Crystal, Space group, System, Functional, Remark, Result
reactant complex for gas-phase abstraction from HfI4 by CH3 to give HfI3 and CH3I, -, spin multiplicity 2, ωB97X-D3(BJ), -, entropy at 298 K and 1 bar relative to the separated reactants -121.7 J/(mol K); Hf-C distance (additional bond between the two reactants) 2.92 Å; Hf-C Mayer bond order (additional bond between the two reactants) 0.29; total Hirshfeld charge on the first reactant's atoms -0.09 e; net spin population on the first reactant's atoms 0.21
wurtzite AlN doped with 33.3% In on the cation sites, -, "(0001) film, -1% epitaxial strain, one Al32In16N48 SQS supercell, single-domain state", r2SCAN, not checked against measurements, elastic constant C11 340 GPa; elastic constant C12 139 GPa; elastic constant C13 105 GPa; elastic constant C33 354 GPa; elastic constant C44 87 GPa
a-In–Ga–Zn–O with cation ratio In:Ga:Zn = 1:3:6, -, "O atom (bonded to 2 In and 2 Zn; 3.08 Å from the defect) at an O vacancy (charge +2; the missing O was bonded to 2 In, 1 Ga and 1 Zn; nearest metals In at 2.0 Å, Zn at 2.2 Å, Ga at 2.3 Å, In at 2.7 Å and Zn at 3.3 Å)", HSE06 on r2SCAN geometries, such values missed their lab check; a learned potential made the glass; includes a lasting rearrangement of the glass, quadrupole coupling C_Q of ¹⁷O -1.51 MHz
Pd at the Σ13 (320)[001] symmetric tilt grain boundary in fcc Cu, -, "substituting for Cu 1.7 Å from the boundary plane, one solute atom per 0.69 nm²", r2SCAN, this method missed its lab check, segregation energy from a substitutional site in bulk Cu (negative if bound) -0.13 eV
vacuum-separated Hf0.5Zr0.5O2 (001) slab containing 12 cation planes and constructed from the non-centrosymmetric orthorhombic structure (space group Pca2_1), -, "polarization along c, alternating Hf and Zr planes, 1×2 supercell, 1 O²⁻ moved from the negative to the positive surface per 53 Å² cell", one-shot HSE06 on r2SCAN+rVV10 orbitals and geometries, "not checked against measurements; rough, as the bare film leaves this phase", "energy change from the bare film (per pair of charges put on the faces, negative if favorable) 1.977 eV"
amorphous InGaZnO4 (a-InGaZnO4), -, "In atom (with a share of the trapped electrons; neighbours O at 2.10, 2.23, 2.25, 2.36 and 2.44 Å; nearest metal In at 2.79 Å; 5.1 Å from the defect) at interstitial H (charge -1; as a hydroxyl; nearest metals Zn at 2.4 Å, Ga at 2.5 Å, Ga at 2.5 Å, In at 2.7 Å and Zn at 3.2 Å)", LAK on r2SCAN geometries, "such values missed their lab check, which had only other elements; a learned potential made the glass; metals trap two of the electrons, and in HSE06 such forms are almost never as stable as charge +1; includes a lasting rearrangement of the glass", quadrupole coupling C_Q of ¹¹⁵In -299 MHz; field-gradient asymmetry η 0.76
"a 6-atom Sn cluster on Si(111), with one H on each top Si atom", -, "lowest form found, unreacted with the surface", PBEsol, the same calculation in r2SCAN+rVV10 missed its lab check; the program warned about an electronic state; a cluster changed between flat and heaped in this method; the flat form isn't level, binding energy per atom against free atoms (positive if bound) 2.94 eV
CH adsorbed on Mo/Si-terminated tetragonal MoSi2(110), -, -, rev-vdW-DF2, this method missed its lab check, formation energy (against CH4(g) and H2(g)) 0.30 eV
SiI3N(C(CH3)(NCH3))(CH3) adsorbed on Si-terminated IrSi(011) (axes b < a < c), -, -, rev-vdW-DF2, "a lower, chelated state may have been missed", shortest bond from adsorbate N to surface Si 1.93 Å; longest C-N bond length within the adsorbate 1.48 Å; C-C bond length within the adsorbate 1.50 Å; N-Si bond length within the adsorbate 1.78 Å; longest Si-I bond length within the adsorbate 2.48 Å
one Co atom on free-standing graphene with a divacancy, -, where it lands, r2SCAN+rVV10, the spin state depends on the k-mesh, Hirshfeld moment of Co 1.37 μB; net spin moment 1 μB
gaseous Sb(SiH3)2⁻, -, "singlet, anion of: bis(silyl)antimony", ωB97X-D3(BJ), -, zero-point energy 1.338 eV
Nb2N, P-31m, "H migration by the interstitial mechanism, at the highest saddle for diffusion within the (001) plane, H next to 3 Nb and 1 N", r2SCAN, -, shortest H-Nb distance 1.81 Å; shortest H-N distance 2.31 Å; distance of H from the nearest ideal Nb site 1.67 Å; length of H's hop 1.77 Å
Ti(NH3)Br4*-to-Ti(HBr)(NH2)Br3* step over the N/Ti-terminated TiN(100) facet, -, -, r2SCAN+rVV10//rev-vdW-DF2, the same calculation in rev-vdW-DF2 missed its lab check; further bonds break past the saddle, activation barrier from the adsorbed reactant 1.61 eV
α-cristobalite SiO2(101) with 4.9 single silanols per nm², -, "loss peak (mostly the O-H stretch of OH bonded to Hf; the higher in wavenumber of 2 such) in the infrared difference spectrum (after less before, reacting groups only, field normal to the surface, 20 cm-1 line width) of the step Hf-O-H* + SiCl4 → Hf-O-SiCl3* + HCl (earlier: HfCl4 binds at O-H and loses Cl as HCl, then H2O replaces the grafted group's Cl with OH, releasing HCl (three times)), 1.6 nm² cell", r2SCAN+rVV10, such values missed their lab check in r2SCAN+rVV10; the product may have lower forms, harmonic wavenumber 3928 cm-1
bond scission of adsorbed CH3C(C)CC(CH2)CH2 that gives CH3C(C)CC(CH)CH2* and H* on ruthenium (10-15), -, -, RPBE//rev-vdW-DF2, not checked against measurements, reaction energy (each species adsorbed separately) 0.02 eV
Mo on Zr's site in amorphous ZrB2, -, mean over sites, PBEsol on r2SCAN geometries, not checked against measurements; a learned potential made the glass, substitution energy (against bulk Mo and bulk Zr) 1.14 eV